Compound	Case	Theory	Remark	Migration barrier for 3D percolation [eV]
bixbyite Sc2O3	tungsten diffusing interstitially, q=+6	HSE06	r2SCAN's barrier changed by -1.05 eV from the smaller supercell to the larger, so it may not be converged in the cell's size; In r2SCAN a form with the displaced host atom further from the guest, or the host further rearranged, lies up to 1.3 eV below the lowest compact form	2.39